Simulation summary

Calculations on a Zn atom (bonded to 4 O; 2.63 Å from the defect) at an O vacancy with one H 2.3 Å away (charge -1; as H on metal; the missing O was bonded to 1 Ga and 3 Zn; the metals nearest to the vacant site are Zn at 1.3 Å, Ga at 1.5 Å, Zn at 2.0 Å, Zn at 2.4 Å and Zn at 3.5 Å) in a-GaZnO (Ga:Zn = 1:5) with r2SCAN (remark: not checked against measurements; a learned potential made the glass; metals trap two of the electrons, and in HSE06 such forms are almost never as stable as charge +1; without the cell's charged background, about 0.2 eV higher per unit of positive charge; with the core hole its sign may differ) yield a Zn 1s BE shift (initial state only) vs. mean Zn BE of the defect-free film of 0.06 eV and a Zn 1s binding energy shift without final-state effects, relative to the same atom in the absence of the defect of 0.21 eV.
Calculations on a Zn atom (bonded to 4 O; 3.19 Å from the defect) at an O vacancy (charge 0; the missing O was bonded to 4 Zn; nearest metals Zn at 1.7 Å, Zn at 1.8 Å, Zn at 1.9 Å, Zn at 2.1 Å and Zn at 3.2 Å) in a-InZnO (In:Zn = 1:5) with r2SCAN (remark: not checked against measurements; a learned potential made the glass; it may ionize in a larger cell; with the core hole its sign may differ) yield a Zn 1s BE shift (initial state only) vs. mean Zn BE of the defect-free film of -0.01 eV and a Zn 1s binding energy shift without final-state effects, relative to the same atom in the absence of the defect of 0.06 eV.
Calculations on a Zn atom (bonded to 4 O; 3.99 Å from the defect) at interstitial H (charge -1; as H on metal; nearest metals Zn at 1.6 Å, In at 1.8 Å, Zn at 2.3 Å, Zn at 3.3 Å and In at 3.4 Å) in a-InZnO (In:Zn = 1:2) with r2SCAN (remark: not checked against measurements; a learned potential made the glass; usually not the lowest form at this charge; without the cell's charged background, about 0.2 eV higher per unit of positive charge; with the core hole its sign may differ) yield a Zn 1s BE shift (initial state only) vs. mean Zn BE of the defect-free film of 0.14 eV and a Zn 1s binding energy shift without final-state effects, relative to the same atom in the absence of the defect of 0.09 eV.
Calculations on a Zn atom (bonded to 4 O; 3.09 Å from the defect) at an O vacancy holding two H (charge +2; as one H on metal and a hydroxyl; the missing O was bonded to 2 In and 1 Ga; nearest metals Ga at 1.8 Å, In at 2.3 Å, In at 2.4 Å, Zn at 3.4 Å and Zn at 3.7 Å) in a-InGaZnO (In:Ga:Zn = 5:1:6) with r2SCAN (remark: not checked against measurements; a learned potential made the glass; without the cell's charged background, about 0.2 eV higher per unit of positive charge; with the core hole its sign may differ) yield a Zn 1s BE shift (initial state only) vs. mean Zn BE of the defect-free film of 0.26 eV and a Zn 1s binding energy shift without final-state effects, relative to the same atom in the absence of the defect of 0.04 eV.
Calculations on a Zn atom (bonded to 4 O; 3.83 Å from the defect) at interstitial H (charge -1; as a hydroxyl; nearest metals Ga at 2.4 Å, Ga at 2.6 Å, Zn at 2.7 Å, Ga at 2.8 Å and Ga at 2.8 Å) in amorphous Ga-Zn oxide (Ga:Zn = 1:1) with r2SCAN (remark: not checked against measurements; a learned potential made the glass; metals trap two of the electrons; without the cell's charged background, about 0.2 eV higher per unit of positive charge; with the core hole its sign may differ) yield a Zn 1s BE shift (initial state only) vs. mean Zn BE of the defect-free film of 0.02 eV and a Zn 1s binding energy shift without final-state effects, relative to the same atom in the absence of the defect of -0.02 eV.
Calculations on a Zn atom (bonded to 4 O; 3.62 Å from the defect) at an O vacancy holding two H (charge 0; as two H on metals; the missing O was bonded to 3 In and 1 Zn; nearest metals In at 2.0 Å, Zn at 2.1 Å, In at 2.2 Å, In at 2.3 Å and Zn at 3.6 Å) in amorphous In-Ga-Zn oxide (In:Ga:Zn = 2:1:2) with r2SCAN (remark: not checked against measurements; a learned potential made the glass; with the core hole its sign may differ) yield a Zn 1s BE shift (initial state only) vs. mean Zn BE of the defect-free film of 0.07 eV and a Zn 1s binding energy shift without final-state effects, relative to the same atom in the absence of the defect of 0.03 eV.
With r2SCAN, we obtain for a Zn atom (bonded to 3 O; to 4 O without the defect; 2.01 Å from the defect) at an O vacancy holding one H (charge -1; as H on metal; the missing O was bonded to 1 Ga and 3 Zn; nearest metals Zn at 1.5 Å, Ga at 1.7 Å, Zn at 2.0 Å, Zn at 2.3 Å and Ga at 3.4 Å) in a-InGaZnO (In:Ga:Zn = 1:3:6) (remark: not checked against measurements; a learned potential made the glass; metals trap two of the electrons, and in HSE06 such forms are almost never as stable as charge +1; without the cell's charged background, about 0.2 eV higher per unit of positive charge; with the core hole its sign may differ) a Zn 1s BE shift (initial state only) vs. mean Zn BE of the defect-free film of 0.45 eV and a Zn 1s binding energy shift without final-state effects, relative to the same atom in the absence of the defect of 0.20 eV.
With r2SCAN, we obtain for a Zn atom (bonded to 4 O; to 5 O without the defect; 3.47 Å from the defect) at an O vacancy holding one H (charge -1; as H on metal; the missing O was bonded to 1 In and 2 Ga; nearest metals Ga at 1.8 Å, In at 2.4 Å, Ga at 2.8 Å, In at 3.4 Å and Ga at 3.5 Å) in a-InGaZnO (In:Ga:Zn = 3:2:1) (remark: not checked against measurements; a learned potential made the glass; it may ionize in a larger cell; metals trap two of the electrons, and in HSE06 such forms are almost never as stable as charge +1; without the cell's charged background, about 0.2 eV higher per unit of positive charge; with the core hole its sign may differ) a Zn 1s BE shift (initial state only) vs. mean Zn BE of the defect-free film of 0.26 eV and a Zn 1s binding energy shift without final-state effects, relative to the same atom in the absence of the defect of 0.07 eV.
Calculations on a Zn atom (neighbours O at 1.92, 1.94 and 2.07 Å; H at 1.62 Å; nearest metal Zn at 2.73 Å; 1.62 Å from the defect) at an O vacancy holding one H (charge -1; as H on metal; the missing O was bonded to 1 In, 1 Ga and 2 Zn; nearest metals In at 2.0 Å, Zn at 2.0 Å, Zn at 2.1 Å, Ga at 2.2 Å and Zn at 3.4 Å) in a-InGaZnO (In:Ga:Zn = 1:1:2) with r2SCAN (remark: not checked against measurements; a learned potential made the glass; metals trap two of the electrons, and in HSE06 such forms are almost never as stable as charge +1; without the cell's charged background, about 0.2 eV higher per unit of positive charge; with the core hole its sign may differ) yield a Zn 1s BE shift (initial state only) vs. mean Zn BE of the defect-free film of 0.71 eV and a Zn 1s binding energy shift without final-state effects, relative to the same atom in the absence of the defect of 0.62 eV.
With r2SCAN, we obtain for a Zn atom (bonded to 4 O; 3.67 Å from the defect) at an O vacancy holding one H (charge +1; as H on metal; the missing O was bonded to 1 In, 1 Ga and 2 Zn; nearest metals Zn at 1.8 Å, Zn at 1.9 Å, In at 2.2 Å, Ga at 2.3 Å and Zn at 3.4 Å) in a-InGaZnO (In:Ga:Zn = 2:1:3) (remark: not checked against measurements; a learned potential made the glass; without the cell's charged background, about 0.2 eV higher per unit of positive charge; with the core hole its sign may differ) a Zn 1s BE shift (initial state only) vs. mean Zn BE of the defect-free film of 0.00 eV and a Zn 1s binding energy shift without final-state effects, relative to the same atom in the absence of the defect of 0.09 eV.
With r2SCAN, we obtain for a Zn atom (bonded to 5 O; to 4 O without the defect; 2.51 Å from the defect) at interstitial H (charge -1; as a hydroxyl; nearest metals Zn at 2.5 Å, Zn at 2.7 Å, In at 2.8 Å, In at 2.8 Å and In at 3.0 Å) in amorphous In-Zn oxide (In:Zn = 1:1) (remark: not checked against measurements; a learned potential made the glass; it may ionize in a larger cell; metals trap two of the electrons, and in HSE06 such forms are almost never as stable as charge +1; without the cell's charged background, about 0.2 eV higher per unit of positive charge; with the core hole its sign may differ) a Zn 1s BE shift (initial state only) vs. mean Zn BE of the defect-free film of -0.02 eV and a Zn 1s binding energy shift without final-state effects, relative to the same atom in the absence of the defect of -0.42 eV.
Calculations on a Zn atom (bonded to 4 O; 2.04 Å from the defect) at an O vacancy with one H 4.1 Å away (charge +1; as H on metal; the missing O was bonded to 2 Ga and 1 Zn; the metals nearest to the vacant site are Zn at 2.0 Å, Ga at 2.5 Å, Ga at 3.3 Å, In at 3.6 Å and In at 3.7 Å) in low-density a-InGaZnO₄ (ρ = 4.75 g/cm³) with r2SCAN (remark: not checked against measurements; a learned potential made the glass; includes a lasting rearrangement of the glass; without the cell's charged background, about 0.2 eV higher per unit of positive charge; with the core hole its sign may differ) yield a Zn 1s BE shift (initial state only) vs. mean Zn BE of the defect-free film of 0.58 eV and a Zn 1s binding energy shift without final-state effects, relative to the same atom in the absence of the defect of 0.43 eV.
Calculations on a Zn atom (bonded to 5 O; 3.01 Å from the defect) at an O vacancy (charge +2; the missing O was bonded to 4 Zn; nearest metals Zn at 1.8 Å, Zn at 1.9 Å, Zn at 2.0 Å, Zn at 2.1 Å and Zn at 3.0 Å) in a-InZnO (In:Zn = 1:3) with r2SCAN (remark: not checked against measurements; a learned potential made the glass; without the cell's charged background, about 0.2 eV higher per unit of positive charge; with the core hole its sign may differ) yield a Zn 1s BE shift (initial state only) vs. mean Zn BE of the defect-free film of -0.14 eV and a Zn 1s binding energy shift without final-state effects, relative to the same atom in the absence of the defect of -0.07 eV.
Calculations on a Zn atom (neighbours O at 1.95, 2.00, 2.05, 2.13 and 2.26 Å; nearest metal Zn at 2.95 Å) in a-GaZnO (Ga:Zn = 1:2) (non-defective cell, melt-quench realization 4) with r2SCAN (remark: not checked against measurements; a learned potential made the glass) yield a Zn 1s BE shift (initial state only) vs. mean Zn BE of the defect-free film of -0.30 eV.
With r2SCAN, we obtain for a Zn atom (bonded to 4 O; 3.67 Å from the defect) at an O vacancy holding two H (charge +2; as one H on metal and a hydroxyl; the missing O was bonded to 2 In, 1 Ga and 1 Zn; nearest metals In at 2.2 Å, Zn at 2.2 Å, In at 2.3 Å, Ga at 2.3 Å and In at 3.4 Å) in a-InGaZnO (In:Ga:Zn = 5:1:3) (remark: not checked against measurements; a learned potential made the glass; without the cell's charged background, about 0.2 eV higher per unit of positive charge; with the core hole its sign may differ) a Zn 1s BE shift (initial state only) vs. mean Zn BE of the defect-free film of 0.21 eV and a Zn 1s binding energy shift without final-state effects, relative to the same atom in the absence of the defect of 0.27 eV.
Calculations on a Zn atom (bonded to 3 O; to 4 O without the defect; 1.65 Å from the defect) at an O vacancy (charge 0; the missing O was bonded to 1 In and 3 Zn; nearest metals Zn at 1.5 Å, Zn at 1.6 Å, Zn at 1.6 Å, In at 2.4 Å and Zn at 3.6 Å) in a-InGaZnO (In:Ga:Zn = 1:1:4) with r2SCAN (remark: not checked against measurements; a learned potential made the glass; with the core hole its sign may differ) yield a Zn 1s BE shift (initial state only) vs. mean Zn BE of the defect-free film of 0.64 eV and a Zn 1s binding energy shift without final-state effects, relative to the same atom in the absence of the defect of 1.00 eV.
With r2SCAN, we obtain for a Zn atom (bonded to 4 O and 1 H; to 5 O without the defect; 1.93 Å from the defect) at an O vacancy holding two H (charge 0; as two H on metals; the missing O was bonded to 2 Ga and 2 Zn; nearest metals Zn at 1.9 Å, Ga at 2.0 Å, Ga at 2.1 Å, Zn at 2.4 Å and Zn at 3.4 Å) in a-InGaZnO (In:Ga:Zn = 1:3:2) (remark: not checked against measurements; a learned potential made the glass; with the core hole its sign may differ) a Zn 1s BE shift (initial state only) vs. mean Zn BE of the defect-free film of 0.44 eV and a Zn 1s binding energy shift without final-state effects, relative to the same atom in the absence of the defect of 0.14 eV.
With r2SCAN, we obtain for a Zn atom (neighbours O at 1.92, 1.98 and 1.99 Å; H at 1.63 Å; nearest metal In at 3.15 Å; 1.63 Å from the defect) at interstitial H (charge -1; as H on metal; nearest metals Zn at 1.6 Å, In at 1.9 Å, In at 2.3 Å, Zn at 3.0 Å and Zn at 3.5 Å) in a-InGaZnO (In:Ga:Zn = 3:1:1) (remark: not checked against measurements; a learned potential made the glass; usually not the lowest form at this charge; without the cell's charged background, about 0.2 eV higher per unit of positive charge; with the core hole its sign may differ) a Zn 1s BE shift (initial state only) vs. mean Zn BE of the defect-free film of 0.44 eV and a Zn 1s binding energy shift without final-state effects, relative to the same atom in the absence of the defect of -0.52 eV.